Formula; Symmetry; Case; Theory; Remark; Result; measured
tetragonal Mn₃PtO (manganese platinum oxide); P-4m2; +1.6% [110] uniaxial strain; MACE-MPA-0 (machine-learned potential); doubtful; V/N 15.4 A^3/atom; -
tetragonal ordered RbCl₀.₈I₀.₂; P4/mmm; under an applied pressure of 1 GPa; PBE+D2; -; theoretical band gap 4.09 eV; -
hexagonal Cu₄As₂Se; P-6m2; -; optB88-vdW; -; V/N 19.5 A^3/atom; -
Sb₄S₃SeTe₂; -; freestanding sheet, uniaxial strain ε_xx = +2%, x ∥ shortest lattice vector; DFT-HSE06; -; theoretical min. direct gap 1.344 eV; -
trigonal In₂AuCl₃ (indium gold chloride); P-3m1; -; HSEsol; -; theoretical band gap 1.67 eV; -
PtNi3Si4; R3; -; DFT-PBE; -; V/N 12.5 A^3/atom; -
wurtzite GaN; P6₃mc; +2.4% equibiaxial strain in (11-20); DFT-PBE; -; "unit cell dimension a 3.267 Å; c-axis length 5.370 Å; crystallographic density D_x 5.705 g/cc; nearest-neighbor distance averaged over all atoms 1.982 Å; minimum first-shell coordination distance d_min of Ga 1.982 Å; distance from gallium to the furthest atom in its first coordination sphere 2.012 Å"; "unstrained GaN (P63mc): density = 6.1 g/cm³ (298 K); unstrained GaN (hexagonal, P63mc): a = 3.189, c = 5.186 Å"
AlBNSb; P-6m2; on the lattice of AlBNAs; PBE+D3(BJ); -; "nearest-neighbor distance averaged over all atoms 1.880 Å; mean Sb-site bond distance (CN = 3) 1.880 Å"; -